* monoclinic ScCsGeS₄ (P2₁/m, #11): r2SCAN+rVV10 mean Bader charge (Cs) 0.84 e, mean Bader charge (Sc) 1.89 e, mean Bader charge (Ge) 1.41 e, mean Bader charge (S) -1.04 e
* orthorhombic Mn-Cu-Zn compound MnCu₅Zn₆ (Immm, #71): r²SCAN mean Bader charge (Mn) 0.52 e, mean Bader charge (Cu) -0.20 e, mean Bader charge (Zn) 0.08 e